Calculated properties

With r2SCAN+rVV10, we obtain for a top Ga atom (originally bonded to 3 O) carrying 3 Cl and 1 DME (the surface has 3 H on its O atoms; DME = 1,2-dimethoxyethane) on pristine β-Ga2O3(010) (cell area 1.37 nm²) (remark: a state may be metastable; the surface is metastable, as it has a lower form) a Bader charge of the Ga atom of 1.88 e, a total Bader charge of the ligands of -1.80 e, an outward displacement of the Ga atom of 1.89 Å, a length of the Ga atom's shortest bond to the surface of 1.87 Å and a number of the Ga atom's remaining bonds to the surface of 2.